According to hybrid DFT (HSE06), a near-interfacial H_i defect in the SiO$_{2}$-on-4H-SiC(1$\bar{1}$00) structure (5.6 Å into the 4H-SiC from interface 2, bonded to 1 C at charge +1, bonded to 4 Si at charge -1) (remark: one site in one model) has a net spin magnetic moment in charge state 0 of 1 μB, an IAO partial charge on H (charge state 0) of 0.01 e and a highest Hirshfeld atomic spin density, on H, q = 0 of 0.27 μB.

According to hybrid DFT (HSE06), V_O + H near the interface of a-La$_{2}$O$_{3}$ on a-SiO$_{2}$ (2.4 Å from interface 1 on the amorphous La$_{2}$O$_{3}$ side) (remark: one site in one model) has a net spin magnetic moment in charge state 0 of 1 μB, a shortest bond length of the H atom, to La, charge state 0 of 2.587 Å, an IAO partial charge on H (charge state 0) of -0.37 e and a highest Hirshfeld atomic spin density, on La, q = 0 of 0.19 μB.

At the hybrid DFT (HSE06) level, C on Si's site near the interface of SiO2 on Si0.75Ge0.25(001) strained to Si (1.1 Å into the amorphous SiO2 from interface 1, at a site bonded to 4 O) (remark: one site in one model) shows a net spin magnetic moment in charge state 0 of 0.00 μB, a shortest bond length of the C atom, to O, charge state 0 of 1.378 Å and an IAO partial charge on C (charge state 0) of 0.81 e.

According to hybrid DFT (HSE06), V_O + H near the interface of a-HfO$_{2}$ on a-SiO$_{2}$ (2.0 Å from interface 1 on the amorphous HfO$_{2}$ side) (remark: one site in one model) has a net spin magnetic moment in charge state 0 of 1 μB, a shortest bond length of the H atom, to Hf, charge state 0 of 2.089 Å, an IAO partial charge on H (charge state 0) of -0.30 e and a highest Hirshfeld atomic spin density, on Hf, q = 0 of 0.38 μB.

At the hybrid DFT (HSE06) level, N_Si close to the SiO$_{2}$–Si(001) interface (depth 8.9 Å in Si (interface 1), site coordinated by 4 Si) (remark: one site in one model) shows a net spin magnetic moment in charge state 0 of 1 μB, a shortest bond length of the N atom, to Si, charge state 0 of 1.829 Å, an IAO partial charge on N (charge state 0) of -0.96 e and a highest Hirshfeld atomic spin density, on Si, q = 0 of 0.48 μB.

According to hybrid DFT (HSE06), the As_Ga substitutional defect near the HfO$_{2}$/GaAs(110) interface (interface 2 (HfO$_{2}$ at the lower (110) face of GaAs), 1.1 Å into GaAs, bonded to 3 As + 1 O) (remark: one site in one model) has a net spin magnetic moment in charge state -1 of 1 μB, a shortest interatomic distance from the As atom to a bonded neighbor, As, charge state -1 of 2.426 Å, an IAO partial charge on As (charge state -1) of -0.07 e and a highest Hirshfeld atomic spin density, on As, q = -1 of 0.34 μB.

At the hybrid DFT (HSE06) level, O-site N with added H close to the a-Al$_{2}$O$_{3}$/a-InGaZnO$_{4}$ interface (0.6 Å from interface 2 on the amorphous InGaZnO$_{4}$ side) (remark: one site in one model; the passivant doesn't stay bonded at the defect) shows a net spin magnetic moment in charge state +3 of 1 μB and a highest Hirshfeld atomic spin density, on N, q = +3 of 0.63 μB.

According to hybrid DFT (HSE06), interstitial H near the interface of orthorhombic Hf0.5Zr0.5O2(100) on amorphous Al2O3 (0.9 Å into the orthorhombic Hf0.5Zr0.5O2 from interface 2, bonded to 1 O at charge +1, bonded to 1 Al + 1 Hf + 1 Zr at charge -1) (remark: one site in one model) has a net spin magnetic moment in charge state -1 of 0.00 μB, a shortest bond length of the H atom, to Al, charge state -1 of 1.765 Å and an IAO partial charge on H (charge state -1) of -0.29 e.

According to hybrid DFT (HSE06), P on Si's site with added H near the interface of HfO2/SiO2 on Si(001) (3.1 Å deep in Si, interface 1, top SiO$_{2}$/Si(001) interface) (remark: one site in one model; the passivant doesn't stay bonded at the defect) has a net spin magnetic moment in charge state 0 of 0.00 μB.

According to r2SCAN+rVV10, free-standing monolayer 1H-MoTe2 with one Te vacancy in the upper face (in a periodic sheet of 62 atoms) has a net spin moment of 0.00 μB, a radius of the widest straight channel through the sheet (to the nuclei) of 1.94 Å and a largest displacement of an atom as the defect relaxes of 0.21 Å.

At the hybrid DFT (HSE06) level, substitutional Se on the S site in a freestanding puckered SnS monolayer (remark: such sites, shapes and spins missed their lab check) shows a total magnetic moment (spin only) in charge state 0 of 0.0 μB, a Se–Sn bond length to the nearest neighbor (q = 0) of 2.69 Å, a Bader partial charge on the Se atom, cell charge 0 of -0.92 e, a total magnetic moment (spin only) in charge state -2 of 0.0 μB, a Se–Sn bond length to the nearest neighbor (q = -2) of 2.66 Å and a Bader partial charge on the Se atom, cell charge -2 of -0.93 e.

At the hybrid DFT (HSE06) level, V_O + Cl near the interface of a-HfO$_{2}$ on a-InGaZnO$_{4}$ (5.7 Å from interface 1 on the amorphous HfO$_{2}$ side) (remark: one site in one model) shows a net spin magnetic moment in charge state +1 of 0.00 μB, a shortest bond length of the Cl atom, to Hf, charge state +1 of 2.506 Å and an IAO partial charge on Cl (charge state +1) of -0.30 e.

According to hybrid DFT (HSE06), a Si dangling-bond site backed by three N and substituted with Sb, near the interface of Si$_{3}$N$_{4}$ on the polar orientations of Al$_{0.25}$Ga$_{0.75}$N (Al$_{0.25}$Ga$_{0.75}$N(000$\bar{1}$)/a-Si$_{3}$N$_{4}$, N face, interface 2, distance 5.1 Å into a-Si$_{3}$N$_{4}$) (remark: one site in one model) has a net spin magnetic moment in charge state +1 of 1 μB, a shortest bond length of the Sb atom, to N, charge state +1 of 2.011 Å, an IAO partial charge on Sb (charge state +1) of 1.25 e and a highest Hirshfeld atomic spin density, on N, q = +1 of 0.57 μB.

According to hybrid DFT (HSE06), a Si dangling bond (backed by two Si and one Ge, a model of the Pb1 centre) with added H near the interface of SiO$_{2}$/Si$_{0.5}$Ge$_{0.5}$(001) interface with the Si$_{0.5}$Ge$_{0.5}$ strained to Si (d$_{int}$ = 1.0 Å (in Si$_{0.5}$Ge$_{0.5}$, from interface #1)) (remark: one site in one model) has a net spin magnetic moment in charge state 0 of 0.00 μB.

According to hybrid DFT (HSE06), F on As's site in free-standing monolayer arsenene (buckled honeycomb) (remark: the same atoms are lower as another defect; such sites, shapes and spins missed their lab check) has a total magnetic moment (spin only) in charge state +1 of 1 μB, a F–As bond length to the nearest neighbor (q = +1) of 1.79 Å, a Bader partial charge on the F atom, cell charge +1 of -0.74 e, a total magnetic moment (spin only) in charge state 0 of 0.0 μB, a F–As bond length to the nearest neighbor (q = 0) of 1.78 Å and a Bader partial charge on the F atom, cell charge 0 of -0.73 e.

At the hybrid DFT (HSE06) level, a regular Ge-Ge bond with added NH near the interface of GeO2 on Ge(001) (in the germanium, 1.1 Å away from interface 1) (remark: one site in one model) shows a net spin magnetic moment in charge state -2 of 0.00 μB.

At the hybrid DFT (HSE06) level, oxygen interstitial close to the amorphous HfO$_{2}$/amorphous In$_{2}$O$_{3}$ interface (6.8 Å from interface 1 in a-In$_{2}$O$_{3}$, coordinated by 1 In and 2 O in the +2 charge state and by 4 In in the -2 charge state) (remark: one site in one model; the defect moves or rebonds away from this site) shows a net spin magnetic moment in charge state +1 of 1 μB, a shortest bond length of the O atom, to In, charge state +1 of 2.074 Å, an IAO partial charge on O (charge state +1) of -0.83 e and a highest Hirshfeld atomic spin density, on O, q = +1 of 0.57 μB.